Simulation summary

amorphous Al2O3 surface with OH at an areal density of 7.2 nm⁻², surface Al atom (bonded to 4 O; 3.0 Å below the adsorbate-free surface's top heavy atom) beside reacted Zr(NEtMe)4 (turned into C12H33N4Zr (with H from the slab, on O)), surface concentration Γ = 0.45 nm⁻²; r²SCAN ΔSCF on r²SCAN+rVV10 geometries (remark: its lab check passed, but had no case like this; one small patch, and a learned potential made the glass; the surface is metastable, as it has a lower form; its calibration, in a metal, may not carry over; other products may be lower); core-level Al 2p3/2 binding energy (from the vacuum level of the adsorbate-free surface, calibrated to one measured line) 79.28 eV
AlN(0001) surface with three F atoms per four surface Al atoms, surface Al atom (bonded to F and 3 N; 1.7 Å below the adsorbate-free surface's top heavy atom; one of 3 alike) beside intact adsorbed pyridine, surface concentration Γ = 1.00 nm⁻²; PBEsol ΔSCF on r²SCAN+rVV10 geometries (remark: its lab check passed, but had no case like this; the slab has an unscreened polarization field; the slab's own field lowers the top's lines by roughly 0.55 eV against the substrate's; its calibration, in a metal, may not carry over; a bond of the surface opens); core-level Al 2p3/2 binding energy (from the vacuum level of the adsorbate-free surface, calibrated to one measured line) 79.58 eV